Calculated properties

Task: estimate the HSE06 on r2SCAN geometries result for an In atom (bonded to 5 O; 2.36 Å from the defect) at an O vacancy (charge +2; the missing O was bonded to 1 In, 1 Ga and 2 Zn; nearest metals Zn at 1.5 Å, Ga at 2.3 Å, In at 2.4 Å, Ga at 3.2 Å and Zn at 3.3 Å) in low-density a-InGaZnO4 (ρ = 5.53 g/cm³) (remark: such values missed their lab check, which had only other elements; a learned potential made the glass).
Answer: quadrupole coupling C_Q of ¹¹⁵In 409 MHz

Q: What does LAK on r2SCAN geometries give for an In atom (bonded to 6 O; 3.57 Å from the defect) at interstitial H (charge +1; as a hydroxyl; nearest metals Ga at 2.5 Å, In at 2.6 Å, Ga at 2.7 Å, In at 2.9 Å and Ga at 2.9 Å) in amorphous In-Ga-Zn oxide (In:Ga:Zn = 2:3:1) (remark: such values missed their lab check, which had only other elements; a learned potential made the glass; the sign means little, as η is near 1)?
A: The quadrupole coupling C_Q of ¹¹⁵In is -158 MHz.